Simulation summary

compound; system; method; remark; result
first transition state in the aqueous cleavage of the Si-O bond of Si(OH)3-OB(OH)2 (a cluster model of borosilicate glass) by HF with HCl; "3 further explicit waters, etchant at 1 mol/L, its parts already together, associative path; at this point: Si-F forms and H transfer"; ωB97M-V/SMD//B3LYP-D4; -; "Wiberg bond index (WBI) for the Si-O bond to the departing group 0.67; intrinsic atomic orbital (IAO) charge on the Si center 1.93 e; IAO charge q(O) of the leaving atom -0.87 e; Wiberg bond index of the forming Si–F bond 0.25"
hexagonal MoSe2 (2H, P63/mmc) with 6.25% F occupancy of the Se site (2.0×10²¹ F atoms/cm³); bulk vdW solid, neutral dopant array, undoped-host lattice parameters from r2SCAN+rVV10, site point group m, SOC off; r2SCAN on r2SCAN+rVV10 geometries; "not checked against measurements; another form is close in energy, and other methods may prefer it"; "doping-induced valence band edge shift (aligned at the host cores) -0.033 eV; VBM spectral weight 95 %; projection of the VBM state onto F 0.6 %; VBM exchange splitting ΔE_ex (minority − majority) 0.048 eV; CBM shift upon doping, with host-core alignment -0.003 eV; fraction of spectral weight preserved at the conduction band edge 64 %"